Simulation summary

compound & system & theory & remark & magnetic moment of the Mn solute [μB] \\
\hline
Mn substituting for Si at the Σ9 (221)[1-10] symmetric tilt grain boundary in fluorite CoSi2 & 0.79 solute atoms per nm² & r2SCAN & the functionals differ on the solute's moment & 2.63 \\